Calculated properties

hybrid DFT (HSE06) run on cubic BP, C_B defect, electrically neutral, paramagnetic with 1 unpaired e⁻ (remark: from a small supercell, whose images affect the defect strongly) finished: C–P distance to the 4 nearest P neighbors = 1.93 Å, C–P stretching force constant for the 4 nearest P neighbors = 6.1 eV/Å²